Simulation summary

- gallium substituting for silicon near the interface of amorphous SiO2 on amorphous InGaZnO4, 4-coordinated site (all O) in amorphous SiO2, 1.0 Å away from interface 2: hybrid DFT (HSE06) (remark: one site in one model; shallow levels aren't counted) equilibrium charge state for EF = E_VBM of a-InGaZnO4 1 e, most stable charge state when EF lies at the CBM of a-InGaZnO4 -1 e